First-principles data

With r2SCAN, we obtain for an O vacancy near the interface of HfO2/SiO2 on Si(001) (0.9 Å into the amorphous SiO2 from interface 4, the lower (001) face of Si against SiO2, at a site bonded to 2 Si) (remark: one site in one model; one charge is only metastable; the same calculation in HSE06 missed its lab check) a (+1/0) charge transition level above the Si VBM of -1.11 eV. Calculations on N vacancy close to the Si(001)/Si4O5N2 interface (site in the amorphous Si4O5N2 film, 1.7 Å off interface 1, CN = 3 (Si)) with HISS (remark: one site in one model; a metastable level in HSE06; a lower state of another sort isn't counted; not converged with the cell's size; the same calculation in HSE06 missed its lab check) yield a (0/-1) charge transition level above the Si VBM of 0.39 eV. Calculations on H_i close to the Si(001)–Al2O3 boundary (7.9 Å into the Si from interface 2, the lower (001) face of Si against Al2O3, bonded to 2 Si at charge +1, bonded to 1 Si at charge -1) with r2SCAN (remark: one site in one model; a metastable level in HSE06; the same calculation in HSE06 missed its lab check) yield a (+1/0) charge transition level above the Si VBM of 0.52 eV and a (0/-1) charge transition level above the Si VBM of 0.56 eV. Calculations on a silicon monovacancy near the interface of SiO2 with the (110) face of silicon (depth 8.6 Å in Si (interface 1), site coordinated by 4 Si) with TASK (remark: one site in one model; the same calculation in HSE06 missed its lab check) yield a (0/-1) charge transition level above the Si VBM of 0.60 eV and a (-1/-2) charge transition level above the Si VBM of 0.71 eV. With HSE06, we obtain for O vacancy close to the Si(001)/HfO2 interface (d = 0.3 Å into a-HfO2 from interface #1, Si(001) (upper face)/HfO2, site CN = 1 (Hf) + 2 (Si)) (remark: one site in one model; a metastable level; a lower structure may be missing; this method missed its lab check) a (+2/+1) charge transition level above the Si VBM of 0.12 eV, an EC − Et (+2/+1, Si) of 1.01 eV, a (+2/+1) charge transition level above the VBM of amorphous HfO2 of 2.30 eV and a trap level (+2/+1) below EC of a-HfO2 of 3.25 eV. Calculations on an Si2=N• dangling bond near the Si3N4/Si(111) interface (at a depth of 0.8 Å in amorphous Si3N4 from interface 1) with r2SCAN (remark: one site in one model; the glass itself may hold the carrier; the same calculation in HSE06 missed its lab check) yield a (0/-1) charge transition level above the Si VBM of 0.11 eV.